ZrNb2Al2 (space group P4/mbm)
functional: DFT (PBEsol)
lowest zone-center optical phonon frequency (negative if imaginary): 109.3 1/cm

TiRhNi2 (space group I4/mmm), at 4.5 GPa
functional: r2SCAN+SOC
near-Fermi-level density of states (DOS, window half-width ≈ 0.2 eV): 0.664 states/eV per atom
maximum atom-resolved spin moment: 0.483 μB
maximum absolute m$_{orb}$ over all atomic sites: 0.036 μB

Al$_7$As$_4$Sb$_3$ (space group R3m, no. 160)
functional: GAM
conduction-band effective mass: 0.08 m₀

SnMgSe$_2$ (space group P$\bar{3}$m1, no. 164)
functional: DFT (PBEsol)
E$_{form}$: -0.77 eV per atom